formula  space group  functional  result  experiment
Mg2CdHg3Te6  C2  r2SCAN  ρ 6.065 g/cm^3; mean nearest-neighbour (NN) spacing 2.818 Å; unit-cell parameter a 6.552 Å; unit-cell parameter b 19.50 Å; unit cell dimension c 6.552 Å; angle between the a and c axes of the conventional cell 90.01 degrees  -
monoclinic GeSn₄SiN₈  Pm  PBE  ρ 5.368 g/cm^3; mean nearest-neighbour (NN) spacing 1.907 Å; unit-cell parameter a 8.581 Å; unit-cell parameter b 3.303 Å; unit cell dimension c 8.611 Å; angle between the a and c axes of the conventional cell 119.4 degrees  -
monoclinic ordered In₀.₂₅Ga₀.₂₅Al₀.₅  Pm  PBEsol  ρ 5.169 g/cm^3; mean nearest-neighbour (NN) spacing 2.804 Å; unit-cell parameter a 5.122 Å; unit-cell parameter b 3.018 Å; unit cell dimension c 10.14 Å; angle between the a and c axes of the conventional cell 102.3 degrees  -
trigonal Bi₅SbTe₅Se  P3m1  PBE+D3(BJ)  ρ 8.039 g/cm^3; mean nearest-neighbour (NN) spacing 3.067 Å; unit-cell parameter a 4.369 Å; unit cell dimension c 23.53 Å; mean nearest-neighbour (NN) distance of bismuth for a coordination number of 3 3.062 Å; mean nearest-neighbour (NN) distance of antimony for a coordination number of 3 3.026 Å  -
cubic CeZr₃O₈  Pm3̄m  PBE  ρ 6.379 g/cm^3; mean nearest-neighbour (NN) spacing 2.242 Å; unit-cell parameter a 5.205 Å; mean nearest-neighbour (NN) distance of cerium for a coordination number of 8 2.313 Å; mean nearest-neighbour (NN) distance of zirconium for a coordination number of 8 2.235 Å  -
cubic BaTiO3  Pm-3m  PBE  ρ 5.978 g/cm^3; mean nearest-neighbour (NN) spacing 2.174 Å; unit-cell parameter a 4.016 Å; mean nearest-neighbour (NN) distance of barium for a coordination number of 12 2.840 Å  density 6.02 g/cm³ (cubic), a = 4.006 Å (cubic perovskite, ceramic, powder XRD Rietveld)
orthorhombic Y₂Re₄SiGeC₂  Amm2  r2SCAN  ρ 11.00 g/cm^3; mean nearest-neighbour (NN) spacing 2.207 Å; unit-cell parameter a 7.349 Å; unit-cell parameter b 3.963 Å; unit cell dimension c 10.86 Å; mean nearest-neighbour (NN) distance of silicon for a coordination number of 6 2.476 Å  -
monoclinic SnBiSbTe₄  P2  PBE  ρ 6.334 g/cm^3; mean nearest-neighbour (NN) spacing 2.969 Å; unit-cell parameter a 7.612 Å; unit-cell parameter b 9.188 Å; unit cell dimension c 7.627 Å; angle between the a and c axes of the conventional cell 109.4 degrees  -